DD-PBE0 on HSE06 geometries predicts that N on O's site next to a vacancy of Zn in wurtzite ZnO [P63mc] (charge +1, spin 1, about C1 symmetry, nucleus: Zn with 3 O at 1.92 to 1.94 Å and 1 N at 2.16 Å, 2.16 Å from the atom with the most spin) (remark: the isotropic part lacks core polarization) has a ⁶⁷Zn isotropic hyperfine interaction A_iso of 16.7 MHz and a ⁶⁷Zn dipolar hyperfine coupling T (A∥ = a_iso + 2T) of 3.14 MHz.
r2SCAN ΔSCF on r2SCAN+rVV10 geometries predicts that a surface O atom (bonded to H and Si, and to Hf of the adsorbate; level with the adsorbate-free surface's top heavy atom; one of 2 alike) beside the adsorbed product of the step O-H* + HfCl4 → O-HfCl3* + HCl on 4H-SiC(0001), with one OH on each top Si atom (coverage 1.02 per nm²) (remark: its lab check passed, but had no case like this; an idealized termination; the product may have lower forms) has a BE(O 1s) relative to E_vac of the surface prior to adsorption (single-line experimental calibration) of 537.60 eV.
r²SCAN gives Mg-doped antipolar orthorhombic Pbca ZrO₂ with 3.12% Mg on the cation sites and 1.56% charge-compensating O vacancies on the O sites (epitaxially strained to the (001) plane of the polar phase at 0% biaxial strain, in its own lowest-energy orientation, single Zr₃₁MgO₆₃ SQS) (remark: not checked against measurements) an energy referenced to the polar Pca21 film of -5.4 meV per formula unit.
ωB97M-V//ωB97X-D3(BJ) gives the gas-phase dissociative electron attachment e⁻ + tBuSH → (CH3)2CSH + CH3⁻ (parent molecule: tert-butanethiol) (remark: not checked against measurements) an Eth (thermochemical, 0 K) of 3.45 eV.
rev-vdW-DF2 gives the reaction Ru(CH3C(CH2)CC(CH2)CH3)(EtCp)* → Ru(EtCp)* + CH3C(CH2)CC(CH2)CH3* on Ru(10-11) (remark: this method puts whole depositions too far uphill) an energy change of the surface reaction, each species adsorbed on its own of -0.75 eV.
one-shot HSE06 on r2SCAN+rVV10 orbitals and geometries gives a free-standing (001) film of 7 cation layers cut from tetragonal (P42/nmc) ZrO2 (indexed on a 3.6 × 3.6 × 5.2 Å cell, bare) (remark: this method missed its lab check; the k-mesh can miss a band edge) an ionization energy from the bulk VBM averaged over both surfaces of 8.86 eV.
r2SCAN-D4//ωB97X-D3(BJ) predicts that the process BrF(g) + e⁻ → Br⁺(g) + F(g) + 2e⁻ (remark: not checked against measurements) has an Eth (thermochemical, 0 K) of 14.35 eV.
DLPNO-CCSD(T)/CBS//B3LYP-D4 plus ωB97M-V/SMD solvation with no outer waters gives the reaction [Pt(H₂O)₄]²⁺ + NH₂OH ⇌ [Pt(NH₂OH)(H₂O)₃]²⁺ + H₂O in aqueous solution (ligand, in any protonation state: hydroxylamine) (remark: the same calculation in ωB97M-V/SMD missed its lab check; the method's mean absolute error on like measurements is 9.5 log units) a log10 of the stability constant at 25 °C of 14.3.
DD-r2SCAN predicts that the O self-interstitial in α-quartz SiO₂ (minimum-energy configuration at every charge state) (remark: not checked against measurements) has a (-1/-2) defect level above the top of the valence band of 6.29 eV, a pressure coefficient of the (-1/-2) charge transition level with respect to the valence band edge of 120 meV/GPa and a ∂(E_CBM − ε(-1/-2))/∂P of 9 meV/GPa.
LAK ΔSCF on r2SCAN geometries predicts that an In atom (with a share of the trapped electrons; neighbours O at 2.09, 2.11, 2.14 and 2.33 Å; nearest metal Ga at 2.63 Å; 1.98 Å from the defect) at an O vacancy holding one H (charge -1; as H on metal; the missing O was bonded to 2 In, 1 Ga and 1 Zn; nearest metals Zn at 1.7 Å, Ga at 1.7 Å, In at 2.0 Å, In at 2.3 Å and Zn at 3.2 Å) in amorphous InGaZnO4 (cooled at 3 K/ps) (remark: not checked against measurements; a learned potential made the glass; it may ionize in a larger cell; metals trap two of the electrons, and in HSE06 such forms are almost never as stable as charge +1; without the cell's charged background, about 0.2 eV higher per unit of positive charge) has an In 3d BE shift vs. mean In BE of the defect-free film of -0.53 eV.
ωB97M-V//ωB97X-D3(BJ) predicts that the gas-phase dissociation Cu(acac)(PH3)⁺ → Cu(acac)⁺ + PH3 (acac: acetylacetonato) (remark: not checked against measurements; the double hybrid and the other functionals disagree) has a 0 K dissociation energy of 1.85 eV.
r2SCAN on r2SCAN+rVV10 geometries gives 2H-WS2 (P63/mmc) with V on 2% of the W sites (3.7×10²⁰ cm⁻³) (bulk layered crystal, periodic array of neutral dopants, at the undoped r2SCAN+rVV10 lattice, no spin-orbit coupling) (remark: not checked against measurements) a Fermi level position below the valence band maximum of the undoped host at the same hole concentration with a jellium background of 0.268 eV.